Calculated properties

r²SCAN predicts that AuYOS [P222₁] has an electron density-of-states effective mass of 1.7 mₑ, an effective density of states for electrons at room temperature of 5.7e+19 per cm³, a CB1–CB2 separation of 0.08 eV, a hole effective mass of 1.3 mₑ, a density of states effective mass of holes of 2.2 mₑ and an effective density of states for holes at room temperature of 8.2e+19 per cm³. r²SCAN predicts that In₅LiO₈ [F-43m] has an electron density-of-states effective mass of 0.23 mₑ, an effective density of states for electrons at room temperature of 2.7e+18 per cm³, a CB1–CB2 separation of 4.30 eV, a hole effective mass of 13 mₑ, a density of states effective mass of holes of 43 mₑ and an effective density of states for holes at room temperature of 7.1e+21 per cm³. r²SCAN gives ZrCu₂TeSeS [C2/m] an electron density-of-states effective mass of 0.79 mₑ, an effective density of states for electrons at room temperature of 1.8e+19 per cm³, a CB1–CB2 separation of 0.42 eV, a hole effective mass of 0.27 mₑ, a density of states effective mass of holes of 0.57 mₑ and an effective density of states for holes at room temperature of 1.1e+19 per cm³. r²SCAN gives Ba2Yb(BO3)2Cl [P21/m] an electron density-of-states effective mass of 9.0 mₑ, an effective density of states for electrons at room temperature of 6.7e+20 per cm³, a gap to the next-higher conduction band in the same spin channel of 0.00 eV, an opposite-spin CB edge relative to the overall CB minimum of 3.67 eV, a hole effective mass of 6.3 mₑ and a density of states effective mass of holes of 4.1 mₑ. r2SCAN+rVV10 gives C₁₄H₁₄B₂N₂NiO₈S₄ [P-1] an electron density-of-states effective mass of 7.0 mₑ, an effective density of states for electrons at room temperature of 4.6e+20 per cm³, a CB1–CB2 separation of 0.22 eV, a hole effective mass of 6.4 mₑ, a density of states effective mass of holes of 7.2 mₑ and an effective density of states for holes at room temperature of 4.9e+20 per cm³. r²SCAN predicts that NpMgCa₂N₄ [I4/mmm] has an electron density-of-states effective mass of 9.2 mₑ, an effective density of states for electrons at room temperature of 7e+20 per cm³, a gap to the next-higher conduction band in the same spin channel of 0.00 eV, a density of states effective mass of holes of 37 mₑ, an effective density of states for holes at room temperature of 5.6e+21 per cm³ and an energy separation to the next valence band of the same spin of 0.20 eV. r2SCAN+U gives MnLi₃Cl₆ [P2₁/c] an electron density-of-states effective mass of 14 mₑ, an effective density of states for electrons at room temperature of 1.4e+21 per cm³, a gap to the next-higher conduction band in the same spin channel of 2.44 eV, a hole effective mass of 7.2 mₑ, a density of states effective mass of holes of 11 mₑ and an effective density of states for holes at room temperature of 8.9e+20 per cm³. r2SCAN+rVV10 predicts that RbNaAg2Se2 [P-3m1] has an electron density-of-states effective mass of 0.11 mₑ, an effective density of states for electrons at room temperature of 9.3e+17 per cm³, a CB1–CB2 separation of 0.93 eV, a hole effective mass of 0.45 mₑ, a density of states effective mass of holes of 1.1 mₑ and an effective density of states for holes at room temperature of 2.9e+19 per cm³. r2SCAN+rVV10 predicts that RbCsSe₃ [Cmc2₁] has an electron density-of-states effective mass of 0.84 mₑ, an effective density of states for electrons at room temperature of 1.9e+19 per cm³, a CB1–CB2 separation of 0.90 eV, a hole effective mass of 3.3 mₑ, a density of states effective mass of holes of 5.2 mₑ and an effective density of states for holes at room temperature of 3e+20 per cm³. r²SCAN predicts that TmYO₄H₂ [Pm] has an electron density-of-states effective mass of 0.49 mₑ, an effective density of states for electrons at room temperature of 8.6e+18 per cm³, a CB1–CB2 separation of 0.50 eV, a hole effective mass of 1.6 mₑ, a density of states effective mass of holes of 2.4 mₑ and an effective density of states for holes at room temperature of 9.6e+19 per cm³. r2SCAN+rVV10 predicts that HfI4 [C2/c] has an electron density-of-states effective mass of 2.1 mₑ, an effective density of states for electrons at room temperature of 7.9e+19 per cm³, a CB1–CB2 separation of 0.00 eV, a hole effective mass of 2.1 mₑ, a density of states effective mass of holes of 4.0 mₑ and an effective density of states for holes at room temperature of 2e+20 per cm³. r²SCAN gives YTb₂Li₃S₆ [C2/m] an electron density-of-states effective mass of 1.2 mₑ, an effective density of states for electrons at room temperature of 3.3e+19 per cm³, a CB1–CB2 separation of 0.62 eV, a hole effective mass of 0.96 mₑ, a density of states effective mass of holes of 2.7 mₑ and an effective density of states for holes at room temperature of 1.1e+20 per cm³. r2SCAN+U+rVV10 predicts that MgNiO₂H₂Cl₂ [P3m1] has an electron density-of-states effective mass of 5.2 mₑ, an effective density of states for electrons at room temperature of 3e+20 per cm³, a gap to the next-higher conduction band in the same spin channel of 0.40 eV, an opposite-spin CB edge relative to the overall CB minimum of 1.27 eV, a hole effective mass of 2.5 mₑ and a density of states effective mass of holes of 3.3 mₑ. r2SCAN+U gives cobalt orthosilicate [Pnma] an electron density-of-states effective mass of 13 mₑ, an effective density of states for electrons at room temperature of 1.2e+21 per cm³, a gap to the next-higher conduction band in the same spin channel of 0.19 eV, a hole effective mass of 15 mₑ, a density of states effective mass of holes of 11 mₑ and an effective density of states for holes at room temperature of 8.9e+20 per cm³. r2SCAN+rVV10 gives C₂H₅KN₃O₃PS₂ [P-1] an electron density-of-states effective mass of 6.3 mₑ, an effective density of states for electrons at room temperature of 4e+20 per cm³, a CB1–CB2 separation of 0.12 eV, a hole effective mass of 11 mₑ, a density of states effective mass of holes of 8.4 mₑ and an effective density of states for holes at room temperature of 6.1e+20 per cm³. r2SCAN+rVV10 predicts that ScBeRbSe₃ [P2₁/m] has an electron density-of-states effective mass of 1.2 mₑ, an effective density of states for electrons at room temperature of 3.4e+19 per cm³, a CB1–CB2 separation of 0.33 eV, a hole effective mass of 0.69 mₑ, a density of states effective mass of holes of 1.9 mₑ and an effective density of states for holes at room temperature of 6.8e+19 per cm³.